First-principles data

We ran ωB97M-V/SMD//B3LYP-D4 on the second transition state in the aqueous cleavage of the Si-C bond of Si(OH)F2-CH3 (a cluster model of a low-k organosilicate) by HF with H3O⁺ (3 further explicit waters, etchant at 1 mol/L, its parts already together, associative path; at this point: Si-O forms, Si-C breaks and H transfer) and found that its bond order (Wiberg) of the Si–C linkage to the departing fragment is 0.46, its IAO partial charge of the central Si is 1.99 e and its IAO-derived partial atomic charge on the C being displaced is -0.88 e.
We ran ωB97M-V/SMD//B3LYP-D4 on the first transition state in the aqueous cleavage of the Si-C bond of SiF3-CH2F (a cluster model of a low-k film, as made or after a plasma) by water (3 further explicit waters, in pure water, associative path; at this point: Si-O forms and H transfer) and found that its bond order (Wiberg) of the Si–C linkage to the departing fragment is 0.77, its IAO partial charge of the central Si is 1.99 e, its IAO-derived partial atomic charge on the C being displaced is -0.38 e and its Wiberg bond order of the Si–O bond being formed is 0.15.
We ran ωB97M-V/SMD//B3LYP-D4 on the third transition state in the aqueous cleavage of the Si-C bond of SiF3-C≡CH (a cluster model of a low-k film, as made or after a plasma) by water (3 further explicit waters, in pure water, associative path; at this point: Si-C breaks and 2 H transfers) and found that its bond order (Wiberg) of the Si–C linkage to the departing fragment is 0.34, its IAO partial charge of the central Si is 2.00 e and its IAO-derived partial atomic charge on the C being displaced is -0.49 e.
When the second transition state in the aqueous cleavage of the Si-C bond of Si(OH)2F-CH2SiH3 (a cluster model of SiC or SiCO) by F⁻ with NH4⁺ (3 further explicit waters, etchant at 1 mol/L, its parts already together, associative path; at this point: Si-C breaks and H transfer) is calculated with ωB97M-V/SMD//B3LYP-D4, the bond order (Wiberg) of the Si–C linkage to the departing fragment is 0.15, the IAO partial charge of the central Si is 2.01 e and the IAO-derived partial atomic charge on the C being displaced is -1.21 e.